At the HISS level, Ca₂V₃O₈ (C2/m, no. 12) shows a net magnetic moment of 0.23 μB per atom. According to HSE06, MnW₃Co₈ (P4̄m2, no. 115) (on the lattice of NbW3Co8) has a net magnetic moment of 1.72 μB per atom. According to r2SCAN, InGa2TiP4 (P-42m) has a net magnetic moment of 0.12 μB per atom. At the PBEsol level, Co5Ni3Pt2 (Amm2) (+6.75% shear strain between [010] and [001]) shows a net magnetic moment of 1.13 μB per atom. According to PBEsol+SOC, TiCo3Al2 (P4/mmm) has a net magnetic moment of 0.07 μB per atom. At the r2SCAN level, Mn₅Zn (Cmmm, no. 65) (on the lattice of Mn5Al) (remark: doubtful) shows a net magnetic moment of 0.41 μB per atom. At the r²SCAN+D3(BJ) level, C₁₆H₂₈CuN₂O₂ (C2/c, no. 15) (-1.5% biaxial strain in the (100) plane) shows a net magnetic moment of 0.02 μB per atom. At the BEEF-vdW level, MgHf₂Ni₉ (P4/mmm, no. 123) (+0.8% biaxial strain in the (001) plane) shows a net magnetic moment of 0.07 μB per atom.